Computed values

Mn₅Co₂Al (No. 123)
functional: r2SCAN
remark: not an altermagnet
spin polarisation of a current along its best direction: 0.00 %
largest altermagnetic splitting: 0.00 eV
mean altermagnetic splitting: 0.000 eV